DFT results

## Nb-site Na in amorphous Ni60Nb40, unweighted average over sites
PBEsol on r2SCAN geometries results
remark: the same calculation in r2SCAN missed its lab check; a learned potential made the glass; only 1 site gave a value; sites were chosen for an easy hop of the host's atom
activation energy of the vacancy hop relative to that of Nb itself (difference in barriers minus vacancy binding): -0.53 eV